DFT results

## CdBeSe2 (I-42d)
AMSET without the carriers' screening of phonons (r2SCAN's bands fitted to HSE06's, with spin-orbit coupling) results
share of polar phonons in the pure crystal's scattering of electrons at 900 K: 96 %
ratio of the best axis's peak power factor with electrons at 900 K by AMSET to the worst axis's at that doping: 1.4
peak power factor with electrons at 900 K by AMSET along the best axis: 4.6 μW/(cm K²)
conductivity with 10¹⁹ electrons per cm³ at 900 K by AMSET: 65 S/cm
mobility with 10¹⁹ electrons per cm³ at 900 K by AMSET: 41 cm²/(V s)

## Sc₆SbO₁₂ (R3̄)
r²SCAN results
volume: 11.4 Å³ per atom

## MoHf₂O₆ (P1̄)
Boltzmann equation in r2SCAN+U results
remark: without scattering by spins
ratio of the best direction's lattice thermal conductivity to the worst's at 300 K by the Boltzmann equation in r2SCAN+U: 1.67
lattice thermal conductivity in its worst direction at 300 K by the Boltzmann equation in r2SCAN+U: 15.01 W/(m K)
mean lattice thermal conductivity in r2SCAN+U at 300 K: 19.37 W/(m K)

## RaZnBi2 (I4/mmm)
r2SCAN+rVV10, for the best-conducting or the mean polarisation results
remark: above a zero of ε1 at 1.55 eV that is too damped to count
energy of the lowest plasmon for the best-conducting or the mean polarisation: 11.02 eV

## Al₃Mg₉Sr (C2/m)
r²SCAN results
density: 2.20 g/cm³
energy above competing phases: 19 meV/atom
cohesive energy: 2.22 eV/atom
states at Fermi level: 0.37 per eV per atom

## MgK₂GeTe₄ (I4̄2m)
HSE06 results
volume: 33.9 Å³ per atom

## AlGaFe (I4mm)
r²SCAN results
magnetic moment: 0.00 μB per atom

## Sc₄CP₂ (R3̄m)
r²SCAN results
density: 3.23 g/cm³
energy above competing phases: 189 meV/atom
cohesive energy: 5.40 eV/atom
states at Fermi level: 0.12 per eV per atom

## Th₅As₄Te (C2/m)
r2SCAN+rVV10 results
volume: 27.7 Å³ per atom

## Al₂K₂Sb₂O₇ (P3̄m1)
HSE06 results
formation energy: -2.20 eV per atom

## Na2SiS3 (Cmc21)
r2SCAN, static, by perturbation theory results
largest static d for like polarisations: 4.39 pm/V
powder-averaged static d: 2.42 pm/V

## manganese thiochromite (C2/m), (100) surface plane
r²SCAN results
surface energy: 0.95 J/m²

## VSbO₅ (C2/c), gap: own, wavelength: 365, period: 100, width: 30, height: 150
r2SCAN+U, with independent particles results
film's refractive index n at 365 nm: 2.68
film's extinction coefficient k at 365 nm: 0.28

## Ag₃CsSe₂ (C2/m)
r2SCANh results
theoretical least direct gap: 1.04 eV
density: 6.42 g/cm³
energy above competing phases: -17 meV/atom

## RhSrGe₂ (Cmcm), (001) surface plane
r²SCAN results
work function: 3.65 eV

## cubic BaCl2 (Fm-3m)
r2SCAN+rVV10 results
magnetic moment: 0.00 μB per atom

## In₂CuAsTe₂ (Imm2)
r2SCAN+rVV10 results
shear modulus: 22 GPa
Young's modulus: 57 GPa

## Y₂CaSe₂S₂ (P2/m)
DD-RSH-CAM with spin-orbit coupling results
theoretical band gap: 2.82 eV

## simple cubic barium bismuthate, wavelength: 633, thickness: 10
PBEsol results
redness a*: -9
yellowness b*: -16
chroma C*: 18
share of sunlight that a flat surface absorbs: 56 %
transmittance of daylight through a film 10 nm thick: 90 %
width of the hyperbolic range of photon energy: 0.00 eV

## Ru₂NdB₂ (Fddd)
r²SCAN results
bulk modulus: 185 GPa

## YPo3 (Cmcm)
rev-vdW-DF2 results
volume: 33.4 Å³ per atom

## Nb₄BaK₃O₁₂ (Im3̄m)
r²SCAN results
spin polarisation of the current, negative for the minority spin: 0.00 %
lowest plasma frequency of any direction: 2.87 eV
highest plasma frequency of any direction: 2.87 eV
resistivity times mean free path: 31.2 10⁻¹⁶ Ω m²
resistivity times mean free path, along the best axis: 31.2 10⁻¹⁶ Ω m²
resistivity times mean free path, along the worst axis: 31.2 10⁻¹⁶ Ω m²

## Fe₅B₃ (I4/mcm), (001) surface plane
r²SCAN results
work function: 4.87 eV

## chromium phosphide (Pnma)
Meep, on r2SCAN results
wire-grid extinction ratio at 193 nm: 22.1 dB
wire-grid transmittance at 193 nm: 32 %